- NaMnCl3 (R-3): r²SCAN+U+rVV10 computed bandgap 4.5 eV
- Ti2AlN (P63/mmc): r2SCAN meta-GGA transport spin polarisation Pt (negative for minority spin) 0.00 %, minimum plasma frequency over all directions 3.54 eV, largest principal plasma frequency 4.14 eV, resistivity–mean free path product 13.8 10⁻¹⁶ Ω m², ρλ along the best axis 13.6 10⁻¹⁶ Ω m², ρ0λ along the worst transport axis 14.2 10⁻¹⁶ Ω m²